First-principles data

Compound  Symmetry  System  Theory  E$_{b}$ of one added H atom [eV]  Excess volume of the cell with one added H atom over the pristine cell [Å3]  net cell magnetic moment change ΔM for one added H atom [μB]
IrB  #187  H in an interstitial position  r2SCAN  -1.19  3.1  0.00
Ta$_{11}$V$_{4}$  #136  H in an interstitial position  r2SCAN  0.55  2.3  0.00